According to r2SCAN+rVV10, a surface Ga atom (bonded to 3 As, and to Cl of the adsorbate; 0.5 Å below the adsorbate-free surface's top heavy atom) beside intact adsorbed ZrCl4 on bare GaAs(110) surface (at a coverage of 0.74/nm²) has a shortest Ga-As bond distance of 2.43 angstrom, a d_max(Ga–As) of 2.44 angstrom and a Ga–Cl bond length to the adsorbate of 2.58 angstrom.